DFT results

According to HSE06, interstitial Fe in α-quartz SiO2 (P3221) (in its lowest form at each charge) (remark: the supercell may bias an open shell's anisotropy; not checked against measurements) has a change in formation energy at a hydrostatic volume change of -1.5% (charge +1, Fermi level at the valence band top) of 36 meV, a change in formation energy at a hydrostatic volume change of +1.5% (charge +1, Fermi level at the valence band top) of -30 meV, a change in formation energy at -2% biaxial strain in the (001) plane (charge +1, Fermi level at the valence band top) of 117 meV, a change in formation energy at +2% biaxial strain in the (001) plane (charge +1, Fermi level at the valence band top) of -77 meV, a change in formation energy at -1% strain under uniaxial stress along [100] in the most favourable orientation (charge +1, Fermi level at the valence band top) of 17 meV and a change in formation energy at +1% strain under uniaxial stress along [100] in the most favourable orientation (charge +1, Fermi level at the valence band top) of -28 meV.
At the LC-ωPBE-D3(BJ)/SMD//B3LYP-D4 level, aqueous Si-N scission of Si(NHSiH₃)₂F-NHSiH₃ (SiN cluster model) by 2 HF (3 further explicit waters, etchant at 1 mol/L, its parts already together, associative path) (remark: this method missed its lab check) shows a Gibbs energy of the reactant complex relative to the separated reactants (25 °C) of 37.3 kJ/mol, a Gibbs energy of the first transition state relative to the separated reactants (Si-F forms, 25 °C) of 50.7 kJ/mol, a Gibbs energy of the first intermediate relative to the separated reactants (adduct, 25 °C) of -4.0 kJ/mol, a Gibbs energy of the second intermediate relative to the separated reactants (adduct, 25 °C) of 2.9 kJ/mol, a Gibbs energy of the second transition state relative to the separated reactants (Si-N breaks, 25 °C) of 23.3 kJ/mol and a Gibbs energy of the product complex relative to the separated reactants (25 °C) of -51.2 kJ/mol.
According to rev-vdW-DF2, adsorbed InCl₃ on the NH-terminated TiN(111) surface, with NH groups occupying all of the next N positions (coverage 1.08 per nm², intact) (remark: not checked against measurements; an idealized termination; counts from the monomer, though the vapour can be largely dimers) has an adsorption energy (negative if bound) of -1.57 eV.
According to HSE06, w-Al₀.₇₅Sc₀.₂₅N with 18.8% Hf and 6.25% compensating vacancies on the cation sublattice (stress-free, one quasi-random Al24Sc12Hf9N48 cell) has a longitudinal sound speed along c at open circuit of 6.66 km/s.